Within r2SCAN, AgAl5S8 (space group F-43m) is found to have a maximum squared thickness-shear coupling factor of 0.8 %, a maximum effective transverse piezoelectric stress constant of a clamped thin film of 0.20 C m⁻² and a highest piezoelectric harvester figure of merit of 0.43 GPa.